First-principles data

Calculations on PbSi5N8 (space group #216) (on the lattice of GeSi5N8) with GLLB-SC yield a computed VBM–CBM gap of 4.4 eV.